First-principles data

[r²SCAN] Au2 Ga1 Ti2 [Cmmm, No. 65]: volume per atom = 16.8 Å3/atom